Calculated properties

With DFT (PBEsol), we obtain for a random distribution of Mo on the Sc sublattice of Al3Sc [Pm-3m] (c = 2.9/100 per lattice site, or 12% relative to Sc sites only) a root-mean-square displacement of the atoms from their lattice sites of 0.05 Å and a largest principal strain against the perfect crystal at equal volume (in any cell, uncertain by up to 2 points) of 0.1 %.